Calculated properties

OFR2 run on AlGaMg6 (P4/mmm) finished: density of states within about 0.2 eV of the Fermi level = 0.388 states/eV per atom
vdW-DF3-opt2 run on CuGeRh2 (Fm-3m) finished: density of states within about 0.2 eV of the Fermi level = 0.395 states/eV per atom, mean Fermi velocity = 5.144 10⁵ m/s, shear modulus (Hill average) = 71.77 GPa, Young's modulus (Hill average) = 194.0 GPa, elastic constant C11 = 289.9 GPa, elastic constant C12 = 181.5 GPa
vdW-DF-cx run on Ir2Pb3RuSc3 (P-62m) (remark: doubtful) finished: density of states within about 0.2 eV of the Fermi level = 0.518 states/eV per atom
r2SCAN-L run on AlMg2O4 (I4/mmm) finished: density of states within about 0.2 eV of the Fermi level = 0.589 states/eV per atom
DFT (PBEsol) run on FePt3Rh2 (P3m1) finished: density of states within about 0.2 eV of the Fermi level = 1.408 states/eV per atom, spin polarisation near the Fermi level = 3.05 %, largest spin moment on one atom = 2.787 μB
r2SCAN+rVV10 run on Mo4NbW2 (C2/m), at p = 8 GPa finished: density of states within about 0.2 eV of the Fermi level = 0.444 states/eV per atom
HSE06 hybrid DFT run on GaSc5Te4 (I4/m) finished: density of states within about 0.2 eV of the Fermi level = 0.359 states/eV per atom
DFT (PBEsol) run on Ba2CuP2 (Cmc21), sheared by +4.5% between the [100] and [001] axes finished: density of states within about 0.2 eV of the Fermi level = 0.616 states/eV per atom, energy relative to the unstrained cell = 3.059 meV/atom, shear stress = 0.756 GPa
TM run on D019 MoCo3 (P63/mmc) finished: density of states within about 0.2 eV of the Fermi level = 0.728 states/eV per atom, spin polarisation near the Fermi level = 3.56 %, largest spin moment on one atom = 0.485 μB
DFT (PBEsol) run on CrB-type yttrium monosilicide (Cmcm), sheared by +0.75% between the [001] and [010] axes finished: density of states within about 0.2 eV of the Fermi level = 0.531 states/eV per atom, mean Fermi velocity = 4.296 10⁵ m/s, energy relative to the unstrained cell = 0.197 meV/atom, shear stress = 0.386 GPa
HSE06 hybrid DFT run on Ca2HfNbSe6 (P4/mmm) finished: density of states within about 0.2 eV of the Fermi level = 0.197 states/eV per atom
SG4 run on Rh2Pd3 (R-3m), at 8 GPa finished: density of states within about 0.2 eV of the Fermi level = 1.645 states/eV per atom